When cubic dicalcium silicide is calculated with GGA-PBEsol, the mean phonon thermal conductivity κph at a temperature of 300 K is 7.703 W/mK and the isotropic average of the lattice thermal conductivity tensor at 300 K in the absence of isotopic disorder is 7.856 W/mK. We ran optB88-vdW on rhombohedral PtSSe [No. 166] and found that its theoretical band gap is 0.18 eV. We ran GGA-PBEsol on monoclinic La2AlIn3Te6 [No. 8] and found that its theoretical density is 5.985 g/cm³, its average nearest-neighbor distance is 2.975 Å, its cell parameter a is 7.808 Å, its b-axis lattice constant is 13.51 Å, its lattice constant c is 7.909 Å and its angle β between the conventional lattice vectors a and c is 109.7 deg. When tetragonal Y2LuAlO [No. 123] (under an applied pressure of 5 GPa) is calculated with HSE, the theoretical band gap is 0.00 eV. When rhombohedral LuCuO2 [No. 166] ((10-10) biaxial strain, ε = +2%) is calculated with BLYP, the theoretical band gap is 2.10 eV. We ran GGA-PBEsol on orthorhombic Ba2SbAsO7 [No. 74] and found that its V/N is 13.8 Å3/atom. We ran PET-MAD-S 1.6 (machine-learned potential) on monoclinic ordered Sb2S0.5Se2.5 [No. 12] (remark: without LO-TO splitting) and found that its highest Γ-point phonon frequency is 215 cm^-1. We ran GGA-PBEsol on trigonal ZrTi2Pd3Si3 [No. 156] and found that its effective mass of electrons is 0.96 mₑ.